bare wurtzite ZnO(10-10), O atom (in ClMoO2; bonded to Mo, and to Zn of the surface) of reacted MoO2Cl2 (split into ClMoO2 (on O and Zn) and Cl (on Zn)), coverage 0.75 per nm² by r2SCAN+rVV10 (remark: other products may be lower) → r(O-Mo) 1.78 angstrom, O(adsorbate)-Zn(surface) bond distance 1.89 angstrom, height relative to the topmost heavy atom of the surface before adsorption 1.6 angstrom